First-principles data

Formula; Symmetry; System; Functional; Remark; Result; experimental value
clean Al(111); -; reaction B2H6 → H* + B2H5* (dissociative adsorption), A = 1.10 nm² per surface cell; rev-vdW-DF2//r2SCAN+rVV10; r2SCAN+rVV10 missed its lab check on barriers; "barrier height referenced to the adsorbed state 1.06 eV; apparent barrier referenced to separated reactants 0.84 eV; ΔE‡_rev 0.30 eV; ΔE‡_overall, largest rise from any state to a subsequent one 1.06 eV"; -
zinc blende Al0.67Sc0.33N with Ca on 8.33% of the cation sites and Hf on 8.33% of the cation sites; -; stress-free, one quasi-random Al24Sc16Hf4Ca4N48 cell; r2SCAN+rVV10; -; "effective number of nearest neighbors of Al 4.0; mean Al bond length 1.923 Å; effective number of nearest neighbors of Sc 3.9; mean Sc bond length 2.080 Å; effective number of nearest neighbors of Ca 4.0; mean Ca bond length 2.295 Å"; -
F_O in amorphous In-Ga oxide (In:Ga = 3:1); -; relative to half a molecule each of F₂ and O₂, electron chemical potential at the CBM, O site with original nearest neighbours Ga at 1.89, 1.98 Å and In at 2.15, 2.45 Å; DD-PBE0; "a learned potential made the glass; not checked against measurements; one site in one model; includes a lasting rearrangement of the glass"; defect formation energy E^f[X^q] for q = +1 -0.83 eV; -
an intermediate of the gas-phase ligand exchange ScCp2Cl + Al(CH3)3 → Sc(CH3)CpCl + Al(CH3)2Cp; -; singlet, with both the old and the new bonds; ωB97X-D3(BJ); -; "r(Al–C) for the bond made in the reaction 2.31 Å; Al-C MBO (bond formed on reaction) 0.36"; -
O interstitial in amorphous In-Ga-Zn-O (In:Ga:Zn = 3:1:1); -; average over sites; HSE06 + transition-state theory with r2SCAN prefactors; "a learned potential made the glass; not checked against measurements; it may sooner change its charge at most sites; a lower hop is often missed"; "log10 ν for the lowest-barrier move of the extra oxide ion, ν in s⁻¹, q = -2, at 100 °C 0.8; log10 ν for the lowest-barrier move of the extra oxide ion, ν in s⁻¹, q = -2, at 250 °C 4.3; log10 ν for the lowest-barrier move of the extra oxide ion, ν in s⁻¹, q = -2, at 400 °C 6.2"; -
reaction SiH₂I₂* → SiHI₂* + H* on Si-terminated tetragonal WSi₂(112) precovered with 9.6 CO per nm²; -; in-plane cell area 1.24 nm²; harmonic transition-state theory on RPBE//rev-vdW-DF2; "the surface itself rearranges; the layer rearranges into a lower form than its reference; an adsorbed state may be short-lived; the layer has a lower arrangement that the search missed; counts from the reactant's rearranged layer; the search may have missed a lower arrangement of the layer; may include a further rebuilding of the surface; the layer is metastable; only an estimate, as no saddle converged; the reactant is unbound in this method, so this means little"; "log10 kf(200 °C) in s⁻¹ -12.4; log10 kf(300 °C) in s⁻¹ -8.0; log10 kf(400 °C) in s⁻¹ -4.9"; -
baddeleyite (zirconia); -; N_O–Mg_Zr pair, charge +2, spin 1/2, on the O site with 3 Zr at a mean 2.09 Å, about C1 symmetry, nucleus: Zr with 7 O at 2.05 to 2.29 Å, 3.09 Å from the atom with the most spin; HSE06; "the isotropic part is numerically unsure by about 3 MHz; the isotropic part lacks core polarization"; ⁹¹Zr Fermi contact term A_iso -15.2 MHz; -
HfO2; Pca21; Ta on Hf's site next to Y on Hf's site, charge -1, spin 1/2, about C1 symmetry; PBEsol on HSE06 geometries; the electron may be partly the host's own; "sum of Hf atomic spin populations 0.13 electrons; sum of O atomic spin populations 0.27 electrons; sum of Ta atomic spin populations 0.60 electrons; sum of Y atomic spin populations 0.00 electrons"; -
perovskite SrTiO3 with 2 Na for Sr and 2 Nb for Ti in 8 formula units; -; one quasi-random cell, stress-free, space group P1; PBEsol; "not checked against measurements; functionals give different space groups"; calculated Eg 2.05 eV; -
dissociation of adsorbed Ta(CH₃)(NH)Cl₂ to adsorbed Ta(NH)Cl₂ and CH₃ on N-terminated ε-TaN(101̄1); -; -; optB88-vdW//rev-vdW-DF2; this method puts whole depositions too far uphill; reaction energy at infinite separation of the adsorbed species -0.56 eV; -
bilayer of GaSe-type Ga2SeTe (Se-Ga-Ga-Te from the bottom) on ZrSe2 midway between AbC AbbA and AbC BccB stacking; -; stacking written from the bottom layer up, anion sites capitalized, lattice mismatch fully accommodated by strain; HSE06-D3(BJ) on r2SCAN+rVV10 geometries; "not checked against measurements; sensitive to the layer spacing, which this method didn't relax"; energy relative to AbC AbbA stacking 39.65 meV per unit cell; -
cleavage of adsorbed N₂H₄ into 2 surface-bound NH₂ fragments on the (101̄5) surface of ruthenium already carrying 1.8 acetylacetonate groups per square nanometer; -; 1.69 nm² cell, acac: acetylacetonate; optB88-vdW//rev-vdW-DF2; the same calculation in rev-vdW-DF2 missed its lab check on clean surfaces' barriers; "activation barrier relative to the adsorbed reactant 0.37 eV; Ea of the reverse step, with the products adsorbed apart as the reference 2.37 eV"; -
hydroxylated hexagonal-phase La₂O₃ (0001) (OH coverage = 10.0 nm⁻²); -; reaction O-H* + Ti(NMe2)4 → O-Ti(NMe2)3* + HNMe2 (first ligand exchange), A = 1.20 nm² per surface cell; ωB97M-V//r2SCAN+rVV10; not checked against measurements; "adsorption energy before reaction (negative if bound) -1.30 eV; ΔE_rxn from the separated reactants to the separated products -1.71 eV; reaction energy from separated reactants to separated products, best site found -1.93 eV; E(adsorbed products) − E(separated reactants), before desorption -1.96 eV; energy cost of desorbing the gaseous product from the surface 0.25 eV"; -
gallium arsenide (GaAs); -; Ni_Ga, energetically preferred configuration in each charge state; HSE06; -; "acceptor level (−/0) above Ev 0.11 eV; rate of change with pressure of ET − EV for the (0/-1) level 8 meV/GPa; rate of change with pressure of EC − ET for the (0/-1) level 109 meV/GPa"; GaAs (F-43m): defect level above the valence band = 0.4 eV (for Ni, acceptor, substitutional on Ga site, photoconductivity)
Sn_Ga with added H near the a-Al₂O₃/a-InGaZnO₄ interface; -; within non-crystalline InGaZnO₄, 2.5 Å from interface no. 2; TASK; "one site in one model; a metastable level in HSE06; includes a wider rearrangement of the stack; the same calculation in HSE06 missed its lab check"; ε(+1/0) − E_VBM, a-InGaZnO₄ 1.03 eV; -
Zn vacancy with added H near the interface of amorphous Al2O3 on ZnO(11-20); -; ZnO side of interface 1, d = 2.3 Å; TASK; "one site in one model; shallow levels aren't counted"; "lowest-energy charge state with the Fermi level at the ZnO valence band edge 0.00 e; stable charge state for the Fermi level at the ZnO conduction band minimum -1 e"; -
transition structure for forming Si(CH₂)(CH₃)₃ and CHF₃ from Si(CH₃)₄ and CF₃ by gas-phase abstraction; -; reaction path with 2S+1 = 2; ωB97X-D3(BJ); -; "C-H distance (breaking bond) 1.30 Å; breaking-bond C-H MBO 0.59; incipient C–H bond distance 1.40 Å; Mayer bond order of the developing carbon–hydrogen bond 0.45"; -
hexagonal Zr₄Al₃; P6/mmm; V_Al–Oᵢ pair; LAK + defect scattering theory; not checked against measurements; Δρ0,avg/c in the dilute limit 36.6 μΩ cm per at.%; -
cubic molybdenum (Mo); Im3̄m; cleavage through a sheet of interstitial H in the (100) plane, H coverage 5.03 atoms nm⁻² or 1 per 2 primitive 1×1 cells, no net cell charge, cleavage through a 1.58 Å interlayer gap; r2SCAN; "not checked against measurements; r2SCAN probably overstates the clean faces' magnetism"; relaxed work of separation W_sep (both surfaces combined) 5.66 J m⁻²; -
perovskite SrZrO3 with 2 Gd for Sr and 1 Sr vacancy in 8 formula units; -; lowest arrangement found, stress-free, space group Pm, pseudocubic axes a ≤ b ≤ c; PBEsol on r2SCAN+rVV10 geometries; not checked against measurements; "site-averaged aa component of the Zr Born effective charge tensor 5.66 e; mean Born effective charge Z*bb of Zr 5.83 e; mean zirconium Born dynamical charge along c 5.92 e; site-averaged aa component of the O Born effective charge tensor -2.72 e; mean Born effective charge Z*bb of O -2.76 e; mean oxygen Born dynamical charge along c -2.82 e"; -
non-centrosymmetric orthorhombic Pca21 Hf₀.₅Zr₀.₅O₂ co-substituted with N on 3.12% of the anion positions and F on 3.12% of the anion positions; -; stress-free, one Hf₁₆Zr₁₆O₆₀N₂F₂ SQS, homogeneous ferroelectric reversal, oxygen shifting across the cation planes via the Pbcm phase; r2SCAN+rVV10; not checked against measurements; "polarization switching barrier 150.3 meV per formula unit; energy of the switched state relative to the initial state, with the dopant sites unchanged 11.2 meV per formula unit; ferroelectric polarization Ps along c, half of the total reversal 2P_s 66.4 μC cm⁻²"; -
Cl interstitial in amorphous In-Ga-Zn-O (In:Ga:Zn = 1:1:4); -; -; r2SCAN; "a learned potential made the glass; not checked against measurements; a lower hop is often missed; one hop doesn't show how mobile it is"; standard deviation over sites of the lowest single-hop barrier for Cl migration, charge -1 0.68 eV; -
wurtzite GaN; P63mc; Mn on Ga's site next to a vacancy of N, charge +2, spin 3/2, about Cs symmetry, nucleus: Mn with 3 N at 1.90 to 1.91 Å, part of the defect and with the most spin; HSE06; "transition-metal guests' couplings missed their lab check; may be spin-contaminated; the orbital term is left out, and may be large"; "smallest-magnitude principal value of the ⁵⁵Mn hyperfine tensor -14.9 MHz; principal value of A(⁵⁵Mn) with the second-largest magnitude 24.4 MHz; largest-magnitude principal value of the ⁵⁵Mn hyperfine tensor -55.5 MHz; ⁵⁵Mn A_iso (core-polarisation contribution) -307 MHz"; -
the gas-phase insertion Ti(N(CH3)2)2Cl2 + SiCl2 → Ti(N(CH3)2)2(SiCl3)Cl; -; -; PW6B95-D3(BJ)//ωB97X-D3(BJ); the same calculation in ωB97M-V missed its lab check on activation energies; activation enthalpy ΔH‡ at 298 K for the singlet pathway from isolated reactants -45.7 kJ/mol; -
amorphous gallium-zinc oxide (1:2 Ga:Zn); -; "Zn atom (bonded to 4 O; 3.61 Å from the defect) at an O vacancy holding one H (charge +1; as H on metal; the missing O was bonded to 1 Ga and 3 Zn; nearest metals Ga at 1.9 Å, Zn at 2.0 Å, Zn at 2.5 Å, Zn at 2.6 Å and Zn at 3.5 Å)"; r2SCAN; "such values missed their lab check; a learned potential made the glass"; "C_Q (e²qQ/h) of ⁶⁷Zn -20.7 MHz; quadrupolar asymmetry parameter ηQ 0.47"; -
polar orthorhombic (Pca21) ZrO2 with Sr on 6.25% of the cation sites and compensating vacancies on 3.12% of the O sites; -; (001) film at +2% biaxial strain, one quasi-random Zr30Sr2O62 cell, uniform polarization reversal with oxygen crossing the cation planes, through Pbcm; HSE06 on r2SCAN+rVV10 geometries; not checked against measurements; polarization switching barrier 156.9 meV per formula unit; -
amorphous SiO₂ (low density); -; one NO molecule, most stable location in one simulation box, center-to-nearest-atom distance in undisturbed glass: 3.17 Å, shortest contact: N···O 2.97 Å; PBE0-D3(BJ) on r2SCAN+rVV10 geometries; "not checked against measurements; the glass is a bond-switching model; the search can miss sites where the gas takes an electron or reacts"; E_sol (vs. free gas, < 0 if bound) -0.26 eV; -
amorphous In-Ga oxide (In:Ga = 2:1); -; O atom (neighbours Ga at 1.98 Å (which has 5 O), In at 2.11 Å (6 O), In at 2.16 Å (6 O), In at 2.19 Å (6 O)), defect-free, quenched sample 5; HSE06 ΔSCF on r2SCAN geometries; "not checked against measurements; a learned potential made the glass"; O 1s binding energy relative to the average for oxygen in the defect-free film 0.11 eV; -
H_i defect in amorphous In-Si oxide, cation ratio In:Si = 14:1; -; charge state q = +1, hydroxyl with r(O–In) = 2.17, 2.19, 2.32 Å and r(H···O) = 1.83 Å to the next O; r2SCAN; "a learned potential made the glass; this method's wavenumbers just missed their lab check"; "harmonic wavenumber of the O–H stretching mode 3158 cm^-1; R_O-H 0.996 Å; Bader net charge on hydrogen 0.63 e"; -
a shorted capacitor of polar (Pca21) Hf0.5Zr0.5O2 (001) between N-ended TiN(111) electrodes; -; 8 cation planes thick, ordered alloy, rock-salt TiN strained to fit the film, abrupt single-domain model, polarization counted from cubic fluorite, with 1/2 H added for each outermost cation at its top interface; RPBE on r2SCAN+rVV10 geometries; "not checked against measurements; an electrode reconstructed"; "up-minus-down polarization difference in n-type SBH, averaged over both electrodes 0.10 eV; energy difference between polarization states (up minus down) 0.38 J m⁻²"; -
cubic nickel disilicide (NiSi₂); Fm3̄m; Oᵢ diffusion; r2SCAN+rVV10 on rescaled r2SCAN geometries; not checked against measurements; "migration barrier for 3D diffusion without ZPE correction 0.93 eV; activation energy for three-dimensional migration including r2SCAN zero-point energy 0.89 eV"; -
NH/TiN(111) (1 ML, bulk-continuation N sites); -; "O atom (bonded to O, and to Ti of the surface; one of 2 alike) of intact adsorbed O2, surface coverage 1.08 nm⁻²"; r2SCAN on r2SCAN+rVV10 geometries; "an idealized termination; a bond of the surface opens"; "ground-state partial charge on O from Bader analysis -0.57 e; QTAIM charge of O in the presence of the core hole, including the hole's charge -0.39 e; extra electrons in the adsorbate's Bader volumes with the core hole relative to the ground state (overestimate of charge transfer) 0.72"; -